Zn3HgS3Se (Amm2); DFT-PBEsol; harmonic mean of the directional hole effective masses 0.242 m_0; Hill shear modulus 26.68 GPa; polycrystalline Young's modulus (Hill) 71.02 GPa; Γ-point frequency of the computational cell's topmost phonon branch 321.2 1/cm; Poisson's ratio ν_H in the Hill approximation 0.331; longitudinal sound speed in the polycrystalline material 4.364 km s⁻¹
AlIn2LuS2Se4 (P1); EV93; harmonic mean of the directional hole effective masses 0.796 m_0
Mo2NiPtTi8 (I4/mmm); DFT-HSE06; N(E) within ~0.4 eV of E_F 0.983 states/eV per atom; Γ-point frequency of the computational cell's topmost phonon branch 297.3 1/cm
GeTi3 (Pm-3m); DFT-PBEsol; formation energy -0.45 eV atom⁻¹